First-principles data

F-43m BN(110) with a F-43m SiC(110) overlayer
functional: r2SCAN+rVV10 with HSE06 band edges
band offset VBM(SiC) − VBM(BN): 1.05 eV
band offset CBM(SiC) − CBM(BN): -2.52 eV

Pt(001) on Zr-ended CaZrO3(010) (orthorhombic perovskite structure)
functional: r2SCAN+rVV10
remark: this method failed a lab check: a work of adhesion's change between two substrates
interfacial cleavage energy: 1.88 J m-2
adhesion energy W_ad (capped at twice the metal's surface energy): 1.88 J m-2
equilibrium contact angle: 104 deg

In2TeO6 [P42/mnm]
functional: r²SCAN
compression modulus: 184 GPa

orthorhombic calcium orthoplumbate (Ca2PbO4) [Pbam, #55]
functional: DD-r2SCANH with spin-orbit coupling
difference between the lowest direct and fundamental band gaps (E_dir − E_g) in DD-r2SCANH: 0.28 eV

I4/mmm In(101)/P-3m1 MgCl2(0001) stack
functional: r2SCAN+rVV10 with HSE06 band edges
remark: this method failed a lab check: a barrier's change between two metals on one substrate
electron Schottky barrier: 1.69 eV
hole Schottky barrier: 5.31 eV

Fm-3m K2PtCl6(100) on Fm-3m Tl2PtCl6(100), fit 3
functional: r2SCAN+rVV10
work of separation (WoS): 0.599 J m-2
smallest cross-interface atomic separation: 3.41 Å
interfacial dipole energy: -0.767 eV

Fm-3m Li2O(111) on P63/mmc K3P(10-10), fit 2
functional: r2SCAN+rVV10 with HSE06 band edges
band offset VBM(Li2O) − VBM(K3P): -2.60 eV
band offset CBM(Li2O) − CBM(K3P): 3.19 eV

Ia-3 Sc2O3(100) with a F-43m BAs(110) overlayer, coincidence cell 2
functional: r2SCAN+rVV10 with HSE06 band edges
band offset VBM(BAs) − VBM(Sc2O3): 3.49 eV
band offset CBM(BAs) − CBM(Sc2O3): -0.442 eV

Cmcm NbB(010) on Fd-3m Si(110)
functional: r2SCAN+rVV10
smallest cross-interface atomic separation: 2.32 Å
interfacial dipole energy: -1.12 eV

Pna21 CdP2(100) with a Fm-3m MgS(100) overlayer
functional: r2SCAN+rVV10 with HSE06 band edges
band offset VBM(MgS) − VBM(CdP2): -1.24 eV
band offset CBM(MgS) − CBM(CdP2): 0.476 eV

Ca2Sm2MgMn4As4O4 [I4/mmm]
functional: r²SCAN
enthalpy of formation: -1.99 eV/atom

HfSiS/1L antimonene contact
functional: r2SCAN+rVV10
unrelaxed work of adhesion: 0.299 J m-2
interlayer distance: 3.13 Å
work function Φ of the contact: 4.72 eV
sheet-induced vacuum level shift: -0.0842 eV

tetragonal Hg5Al2Te8 [I-4m2, #119]
functional: r2SCAN+rVV10
net spin moment: 0.00 Bohr magnetons per atom

Ir(001) on Ca-ended CaZrO3(010) (orthorhombic perovskite structure)
functional: r2SCAN+rVV10
interfacial distance: 2.20 Å

Fm-3m Pt(100)/Fm-3m SrSe(100) stack
functional: r2SCAN+rVV10
remark: this method failed a lab check: work of separation
work of separation (WoS): 1.62 J m-2

P-6m2 NbN(10-10)/Fm-3m Li2Se(110) stack
functional: r2SCAN+rVV10
smallest cross-interface atomic separation: 2.11 Å
interfacial dipole energy: 0.733 eV

cubic Ti3In [Pm-3m, #221]
functional: r²SCAN
G: 42 GPa
modulus of elasticity: 110 GPa

Fm-3m Au(111)/Fm-3m SrS(100) stack
functional: r2SCAN+rVV10
smallest cross-interface atomic separation: 2.69 Å
interfacial dipole energy: 2.00 eV

P4/nmm LaCuOSe(100)/Cmce LaOS(201) stack
functional: r2SCAN+rVV10
work of separation (WoS): 0.988 J m-2
smallest cross-interface atomic separation: 2.05 Å
interfacial dipole energy: -0.0525 eV

P42/mnm RuO2(100)/P63/mcm Zr5Si3(10-10) stack
functional: r2SCAN+rVV10
work of separation (WoS): 6.41 J m-2
smallest cross-interface atomic separation: 1.73 Å
CPD: 2.04 eV

Cmcm La3TaO7(001) with a Fm-3m SrO(100) overlayer
functional: r2SCAN+rVV10 with HSE06 band edges
band offset VBM(SrO) − VBM(La3TaO7): -0.321 eV
band offset CBM(SrO) − CBM(La3TaO7): -0.474 eV

3C-silicon carbide [F-43m, #216]
functional: r²SCAN
compression modulus: 227 GPa
experiment: bulk modulus = 224 GPa (β (cubic))

P63/mmc Ti(0001)/I4/mmm Tb2O2Te(103) stack
functional: r2SCAN+rVV10 with HSE06 band edges
remark: this method failed a lab check: a barrier's change between two metals on one substrate; 4f levels left out
electron Schottky barrier: 0.118 eV
hole Schottky barrier: 1.65 eV

I-42d AgGaTe2(101) with a Fm-3m BaF2(111) overlayer, coincidence cell 2
functional: r2SCAN+rVV10 with HSE06 band edges
band offset VBM(BaF2) − VBM(AgGaTe2): -4.53 eV
band offset CBM(BaF2) − CBM(AgGaTe2): 3.24 eV

monolayer GeSe on TiSe2
functional: r2SCAN+rVV10
unrelaxed work of adhesion: 0.334 J m-2
interlayer distance: 3.28 Å
work function Φ of the contact: 5.51 eV
sheet-induced vacuum level shift: -0.431 eV

Fm-3m Ir(111)/F-43m CdS(111)A stack
functional: r2SCAN+rVV10
remark: this method failed a lab check: work of separation
work of separation (WoS): 2.04 J m-2

Fm-3m Pt(100)/P4/nmm PbClF(001) stack
functional: r2SCAN+rVV10 with HSE06 band edges
remark: this method failed a lab check: a barrier's change between two metals on one substrate
electron Schottky barrier: 1.53 eV
hole Schottky barrier: 2.76 eV

Sr0.5Ca0.5SnO3–PbTiO3 heterointerface, strained to SrTiO3 (001)
functional: a dielectric-dependent hybrid with spin–orbit coupling
band offset VBM(Sr0.5Ca0.5SnO3) − VBM(PbTiO3): -1.91 eV
computed E_g(Sr0.5Ca0.5SnO3): 5.00 eV
computed E_g(PbTiO3): 2.41 eV

InGaAs (In content 81.25%)–GaAsSb (Sb content 25%) heterointerface, strained to InP (001)
functional: HSE06 with spin–orbit coupling
band offset CBM(GaAs0.75Sb0.25) − CBM(In0.8125Ga0.1875As): 0.385 eV
band offset VBM(In0.8125Ga0.1875As) − VBM(GaAs0.75Sb0.25): -0.206 eV
computed E_g(In0.8125Ga0.1875As): 0.421 eV
computed E_g(GaAs0.75Sb0.25): 0.600 eV

SiGe (Ge content 12.5%)–Si0.5Ge0.4375Sn0.0625 heterointerface, strained to Si0.75Ge0.25 (001)
functional: HSE06 with spin–orbit coupling
band offset CBM(Si0.5Ge0.4375Sn0.0625) − CBM(Si0.875Ge0.125): 0.191 eV
band offset VBM(Si0.875Ge0.125) − VBM(Si0.5Ge0.4375Sn0.0625): -0.469 eV
computed E_g(Si0.875Ge0.125): 0.997 eV
computed E_g(Si0.5Ge0.4375Sn0.0625): 0.719 eV

I4/mmm Pt2Si(101) on Fm-3m CdO(100), fit 2
functional: r2SCAN+rVV10
remark: this method failed a lab check: work of separation
work of separation (WoS): 1.42 J m-2

Zn0.25Cd0.75Se/Cd0.125Mg0.875Se on Zn0.25Cd0.75Se(001)
functional: HSE06 with spin–orbit coupling
band offset CBM(Cd0.125Mg0.875Se) − CBM(Zn0.25Cd0.75Se): 0.916 eV
band offset VBM(Zn0.25Cd0.75Se) − VBM(Cd0.125Mg0.875Se): 0.668 eV
computed E_g(Zn0.25Cd0.75Se): 1.54 eV
computed E_g(Cd0.125Mg0.875Se): 3.12 eV